| formula | space group | system | method | result |
|---|---|---|---|---|
| HgCd4Ga2Se8 | #119 | temperature: 600, bands: hse06, carriers: electrons, doping: 19 | AMSET without the carriers' screening of phonons (r²SCAN's bands fitted to HSE06's, with spin-orbit coupling) | AMSET-calculated electron mobility μ_e at 600 K 119 cm²/Vs; electron drift mobility along the second-best axis at T = 600 K from AMSET 124 cm²/Vs; polar optical phonon (POP) fraction of intrinsic electron scattering at 600 K 97 %; polar optical phonon scattering rate of electrons in the pure crystal at 600 K 103.2 per ps; AMSET carrier mobility at an n-type doping level of 10¹⁹ cm⁻³ and T = 600 K 98 cm²/Vs; electron conductivity σ_n at 600 K (10¹⁹ electrons/cm³, AMSET) 157 S/cm |
| AgZnGaS3 | #8 | - | AMSET without the carriers' screening of phonons (r²SCAN's bands fitted to HSE06's, with spin-orbit coupling) | AMSET-calculated electron mobility μ_e at 600 K 84 cm²/Vs; AMSET power factor at 600 K and optimal electron doping 4.0 μW/(cm K²); thermoelectric power from AMSET for 10¹⁹ electrons/cm³ at 600 K -193 μV K⁻¹; zT_max (n-type, 600 K, assumed κ_lat) 0.20; electron drift mobility along the second-best axis at T = 600 K from AMSET 82 cm²/Vs; polar optical phonon scattering rate of electrons in the pure crystal at 600 K 88.7 per ps |